Simulation summary

formula	case	theory	remark	Al 2p3/2 BE shift from the substrate signal [eV]
hydroxylated α-Al2O3(0001) surface with 15.3 bridging OH groups per nm²	Al atom (in CH3AlCl; bonded to C and Cl, and to 3 O of the surface) of the adsorbed product of the step O-H* + AlMe2Cl → O-AlMeCl* + CH4, coverage = 0.73/nm2	PBEsol ΔSCF on r²SCAN+rVV10 geometries	its lab check passed, but had no case like this; the product may have lower forms	0.34
bare, unpassivated (110) NiAl	surface Al atom (bonded to 6 Ni and 3 Al, and to O of the adsorbate; 0.1 Å above the adsorbate-free surface's top heavy atom) beside reacted W(CO)6 (split into C5O5W (on Al and Ni) and CO (on Ni)), coverage = 1.08/nm2	PBEsol ΔSCF on r²SCAN+rVV10 geometries	its lab check passed, but had no case like this; other products may be lower	0.48
bare RuAl(110)	surface Al atom (bonded to 6 Ru and 4 Al, and to Ta of the adsorbate; level with the adsorbate-free surface's top heavy atom) beside intact adsorbed TaF5, coverage 1.00 per nm²	PBEsol ΔSCF on r²SCAN+rVV10 geometries	its lab check passed, but had no case like this	0.22